Benchmark for Hf(BH4)4 (P-43m)

Density. In the lab it is 1.85 g/cm³. Calculations give 2.09 g/cm³ with r2SCAN+rVV10.